Calculated properties

Crystal & Space group & Case & Functional & Remark & Result \\
\hline
S-site Se in free-standing GaS single layer & - & - & rev-vdW-DF2 & such values missed their lab check & transition level above valence band (0/-2) 3.24 eV; transition level below conduction band (0/-2) -0.81 eV; transition level relative to the vacuum level (0/-2) -3.21 eV \\
Si(100)-(2×1):H with one H per dimer atom & - & MoOCl4 adsorbed, 1.18 nm² supercell & r²SCAN+rVV10 & an electron probably moves on adsorption & change in the cell's dipole moment on adsorption (positive if its positive end points outward) -0.70 e Å; zero-point correction to the adsorption energy 0.01 eV \\
Si3H8* dissociation to SiH3SiHSiH3* + H* over the Ru/Si-terminated CsCl-type RuSi(110) slab & - & - & harmonic transition-state theory on RPBE//rev-vdW-DF2 & a bond is so stretched that an adsorbate may be little more than its pieces; the surface itself rearranges; it probably has a faster way to split & log10 of the backward rate constant in s⁻¹ (300 °C, per site at unit coverages) 8.4 \\
orthorhombic InPdSr & #62 & at the r2SCAN equilibrium geometry, lattice constants ordered b < a < c & GGA-PBEsol & - & ballistic conductance per area (across the (111) plane) 0.468 ×10¹⁵ S/m² \\
wurtzite ZnO with In on 12.5% of the cation sites and compensating vacancies on 6.25% of the cation sites & - & stress-free, one quasi-random Zn39In6O48 cell & HSE & the same calculation in r2SCAN+rVV10 missed its lab check & optical permittivity perpendicular to c 3.73; optical permittivity along c 3.80 \\
Σ29 (730)[001] symmetric tilt grain boundary in bcc Fe & - & - & GGA-PBEsol & not checked against measurements; the boundary has opposed moments; the cleaved cell has opposed moments & work of separation 4.18 J/m² \\
interstitial O in amorphous InGaZnO4 of low density (5.24 g/cm³) & - & at a site where it rests at charge 0 as a peroxide ion, with O bonded to Ga at 1.94 Å, Ga at 1.97 Å, and O bonded to Zn at 1.97 Å, In at 2.34 Å & r²SCAN & a learned potential made the glass; not checked against measurements, and a related check on crystals missed; one site in one model; includes a lasting rearrangement of the glass & transition level above valence band (0/-2) 0.81 eV \\
AlN & - & Mo hopping between interstitial positions, path: the lowest for long-range travel within one plane, charge +2 & GGA-PBEsol & the supercell may bias an open shell's anisotropy; not checked against measurements & lowest principal value of the saddle's elastic dipole less the ground state's orientation average (positive if it expands the crystal) -7.3 eV; middle principal value of the saddle's elastic dipole less the ground state's orientation average (positive if it expands the crystal) 0.6 eV; highest principal value of the saddle's elastic dipole less the ground state's orientation average (positive if it expands the crystal) 7.4 eV \\
Al adatom on Ru2Al3(001) (Os2Al3 prototype, Al-terminated) & - & unreconstructed surface, lowest-energy termination & GGA-PBEsol & not checked against measurements; uses lower magnetic states in which it wasn't relaxed & effective formation energy (against the bulk, stoichiometric crystal at 300 °C) 1.97 eV \\
Hf-doped wurtzite Al0.75Sc0.25N with Hf on 6.25% of cation sites and charge-compensating vacancies on 2.08% of cation sites & - & (0001) film, +1% biaxial strain, one Al32Sc12Hf3N48 SQS & r²SCAN & not checked against measurements & longitudinal sound speed along c at open circuit 8.20 km/s \\
elementary step Al(CH3CH(CH2)CH3)3Cl* + RuCl3* → Al(CH3CH(CH2)CH3)2Cl* + Ru(CH3CH(CH2)CH3)Cl3* on the Al termination of RuAl(100) & - & - & harmonic transition-state theory on optB88-vdW//rev-vdW-DF2 & the same calculation in rev-vdW-DF2 missed its lab check on barriers; a bond is so stretched that an adsorbate may be little more than its pieces; the barrier may be far too high, as the path may not begin at the reactant's lowest pose; only an estimate, as no saddle converged & log10 of the forward rate constant in s⁻¹ (200 °C, per site at unit coverages) 1.6; log10 of the forward rate constant in s⁻¹ (300 °C, per site at unit coverages) 3.3; log10 of the forward rate constant in s⁻¹ (400 °C, per site at unit coverages) 4.6 \\
third transition state in the aqueous cleavage of the Si-Si bond of Si(OH)2-Si on an edge of a ten-atom cage cut from silicon and capped with H, as on a (100) face (a cluster model of silicon) by HF & - & 3 further explicit waters, etchant at 1 mol/L, associative path; at this point: 2 H transfers & ωB97M-V/SMD//B3LYP-D4 & - & intrinsic atomic orbital charge on the central Si 1.61 e; intrinsic atomic orbital charge on the leaving Si -0.23 e \\
one Cd atom on a perfect, vacancy-free 1T-ZrS2 ML sheet (freestanding) & - & - & r²SCAN+rVV10 & this method missed its lab check; may not be converged & binding energy (at its deepest site, against the free atom, positive if bound) 0.30 eV; energy relative to the free atom (at the transition state for passing through) 3.71 eV; energy relative to bulk Cd (at its deepest site) 1.03 eV; energy relative to bulk Cd (at the transition state for passing through) 5.03 eV \\
clean Pt(111) & - & reaction [C2H3O2]* + MoCl5 → Cl* + [C2H3O2]MoCl4* at a full inhibitor layer of acetic acid (bound by AcOH → C2H3O2* + ½ H2; 7.2 per nm²), 1.67 nm² supercell & r²SCAN+rVV10 & an unconfirmed saddle & reacting Mo-O distance at the transition state 2.87 Å; reacting Mo-Cl distance at the transition state 2.39 Å; reacting Cl-Pt distance at the transition state 4.54 Å \\
SiH2CH3 adsorbed on the (010) surface of ScSi with mixed Sc/Si termination (lattice parameters c < a < b) & - & - & rev-vdW-DF2 & this method missed its lab check; the program warned about an electronic state & formation energy (against CH4(g), SiH4(g) and H2(g)) -0.66 eV \\
gas-phase reaction Ir(hfac)(cod) + NH3 → Ir(NH2)(cod) + Hhfac & - & cod: 1,5-cyclooctadiene, hfac: hexafluoroacetylacetonato & ωB97M-V//PBE0-D3(BJ) & not checked against measurements; a species has a lower, rearranged form & reaction enthalpy at 298 K 199.4 kJ/mol; Gibbs energy of reaction at 298 K and 1 bar 181 kJ/mol; Gibbs energy of reaction at 500 K and 1 bar 166 kJ/mol; Gibbs energy of reaction at 700 K and 1 bar 152 kJ/mol \\